| Crystal | Space group | Case | Theory | Remark | Result |
|---|---|---|---|---|---|
| Bi/Ru(10-10) (single adatom) | - | - | transition-state theory on r2SCAN+rVV10 with PBEsol's prefactor | this method missed its lab check on barriers; the slab's magnetism may be an artefact | rate per path of hopping in the easiest direction (25 °C) 6.2e+06 s⁻¹; rate per path of hopping in the easiest direction (100 °C) 8.8e+07 s⁻¹; rate per path of hopping in the easiest direction (250 °C) 1.8e+09 s⁻¹; rate per path of hopping in the easiest direction (400 °C) 9.8e+09 s⁻¹ |
| Rh(C2H4)2* → Rh(C2H4)* + C2H4* over RhAl(110) terminated by Al and Rh, Al(CH3) precoverage 4.0 nm⁻² | - | periodic surface cell of 1.01 square nanometres | r2SCAN+rVV10//rev-vdW-DF2 | the same calculation in rev-vdW-DF2 missed its lab check on clean surfaces' barriers; an adsorbed state may be short-lived | activation barrier from the adsorbed reactant 0.78 eV |
| rearranged form of bare β-Si3N4(0001) | - | one impact of a neutral 25 eV Ar atom, incident along the normal, aimed at a point 0.1 Å from the highest Si atom, on a line that passes 0.10 Å from Si 0.6 Å below the top and 1.66 Å from N at the top, slab at 0 K | r2SCAN molecular dynamics | one trajectory, not a mean | greatest depth of the Ar (below the host's highest atom, negative above it) -0.59 Å; closest approach of the projectile to any N atom 2.04 Å; closest approach of the projectile to any Si atom 1.49 Å; greatest recoil energy of any of the slab's Si atoms 8.73 eV; greatest recoil energy of any of the slab's N atoms 4.35 eV |
| rutile GeO2 | P42/mnm | Si on Ge's site next to a vacancy of Ge, charge -3, spin 1/2, about C1 symmetry, nucleus: O with 1 Si at 1.80 Å and 2 Ge at 1.90 to 1.96 Å, 2.32 Å from the atom with the most spin | HSE06 | - | net p spin on the atom (in its PAW sphere) 0.102 electrons |